Crystal & Symmetry & Method & E$_{form}$ [eV per atom] \\
\hline
WGa$_{9}$ & Pbam, No. 55 & r2SCAN meta-GGA & 0.00 \\